Simulation summary

Task: estimate the DFT-r2SCAN result for CeNi2Al (P63/mmc).
Answer: bulk modulus 101 GPa